DFT results

[r2SCAN+D3(BJ)] S2 Sn1 (R-3m), at 1 GPa: volume = 22.2 Å3/atom